DFT results

Ba₈Bi₅Se (I4̄) | r2SCAN+rVV10 | mean Bader charge on barium atoms: 1.25 e | mean Bader charge on bismuth atoms: -1.71 e | mean Bader charge on selenium atoms: -1.49 e
O₂V (C2/m) | r2SCAN+U | mean Bader charge on vanadium atoms: 2.22 e | mean Bader charge on oxygen atoms: -1.11 e